Calculated properties

formula & symmetry & system & functional & result \\
\hline
W7MoTe16 & P-6m2 & temperature: 900, bands: hse06, carriers: electrons, doping: 19 & AMSET without the carriers' screening of phonons (r²SCAN's bands fitted to HSE06's, with spin-orbit coupling) & rate at which polar phonons scatter electrons in the pure crystal at 900 K 18.9 per ps; Seebeck coefficient with 10¹⁹ electrons per cm³ at 900 K by AMSET -546 μV/K \\
CaZnSbBr & #164 & temperature: 900, bands: hse06, carriers: electrons, doping: 19 & AMSET without the carriers' screening of phonons (r²SCAN's bands fitted to HSE06's, with spin-orbit coupling) & rate at which polar phonons scatter electrons in the pure crystal at 900 K 188.1 per ps; Seebeck coefficient with 10¹⁹ electrons per cm³ at 900 K by AMSET -350 μV/K \\
Ag$_2$AlBTe$_4$ & #82 & temperature: 900, bands: hse06, carriers: electrons, doping: 19 & AMSET without the carriers' screening of phonons (r²SCAN's bands fitted to HSE06's, with spin-orbit coupling) & rate at which polar phonons scatter electrons in the pure crystal at 900 K 86.6 per ps; Seebeck coefficient with 10¹⁹ electrons per cm³ at 900 K by AMSET -404 μV/K \\
Se$_2$S & #13 & temperature: 900, bands: hse06, carriers: electrons, doping: 19 & AMSET without the carriers' screening of phonons (r²SCAN's bands fitted to HSE06's, with spin-orbit coupling) & rate at which polar phonons scatter electrons in the pure crystal at 900 K 17.4 per ps \\
MgZnAsI & #164 & temperature: 900, carriers: electrons, doping: 19 & DFT (r2SCAN) & rate at which polar phonons scatter electrons in the pure crystal at 900 K 267.3 per ps; electrons' deformation potential 3.1 eV; electronic permittivity, as AMSET was given it 7.1; static permittivity, as AMSET was given it 14.8; polar phonon's effective energy 30 meV; longitudinal modulus, as AMSET was given it 41 GPa \\
Au$_3$ScO$_6$ & #2 & temperature: 900, bands: hse06, carriers: electrons, doping: 19 & AMSET without the carriers' screening of phonons (r²SCAN's bands fitted to HSE06's, with spin-orbit coupling) & rate at which polar phonons scatter electrons in the pure crystal at 900 K 649.1 per ps \\